Calculated properties

ReSnTeS2Se [Cm] (-3% biaxial strain in the (010) plane) was studied in HSE06, where its near-Fermi-level density of states (DOS, window half-width ≈ 0.4 eV) equals 0.284 states/eV per atom.
the Ta-Zr-Fe compound Ta3Zr2Fe2 [C2/m, No. 12] (+2.4% biaxial strain in the (001) plane) was studied in vdW-DF2, where its near-Fermi-level density of states (DOS, window half-width ≈ 0.2 eV) equals 1.036 states/eV per atom.
Within PET-OMat-S (machine-learned potential), Sc3Te2Se2 [C2/m, No. 12] is found to have a compression modulus of 49 GPa.
Within HSE06+D3(BJ), zirconium niobium tin sulfide (ZrNbSnS6) [P-31c, No. 163] (remark: doubtful: it includes the strain energy of another functional's geometry) is found to have a formation energy per atom of -1.1 eV per atom.
Within rSCAN, barium strontium rhodium oxide (BaSrRh2O6) [P3m1, No. 156] (+3.6% biaxial strain in the (0001) plane) is found to have a near-Fermi-level density of states (DOS, window half-width ≈ 0.2 eV) of 0.597 states/eV per atom.
Within PBEsol, C4H7I2NTe2 [Cc] (remark: doubtful) is found to have an orientationally averaged effective hole mass (harmonic average) of 3.211 mₑ.
Within PET-MAD-S 1.6 (machine-learned potential), Cd6S5Se [R3m, No. 160] is found to have an average volume per atom of 26 A^3/atom.
Within HSE06, barium bismuth arsenide (Ba3BiAs4) [Immm, No. 71] (+1.5% uniaxial strain along [001]) is found to have an energy relative to the unstrained structure of 1.072 meV/atom and a stress along the uniaxial loading direction (positive for tension) of 0.716 GPa.
Within r²SCAN, the Hg-Ta-Ni compound HgTaNi2 [P4/mmm, No. 123] is found to have a crystallographic density D_x of 13.90 g/cm^3, an average nearest-neighbor distance of 2.627 Å, a lattice parameter a of 3.134 Å, a lattice parameter c of 6.067 Å and a ⟨d_NN⟩ (Hg site, 14-fold coordination) of 2.942 Å.
Within DD-RSH-CAM, C17H15NO4 [P1] is found to have a theoretical minimum direct energy gap of 5.290 eV.
zirconium titanium vanadium nitride (ZrTiVN3) [P3m1, No. 156] was studied in rSCAN, where its theoretical energy band gap equals 0.0 eV.
UIr2Ge2 [I4/mmm] (+3% biaxial strain in the (001) plane, other dimensions held) was studied in v2-sregTM (remark: not the ground state), where its near-Fermi-level density of states (DOS, window half-width ≈ 0.2 eV) equals 1.616 states/eV per atom, its spin polarisation near the Fermi level equals 74.48 % and its largest single-site spin moment (m_max) equals 2.322 μ_B.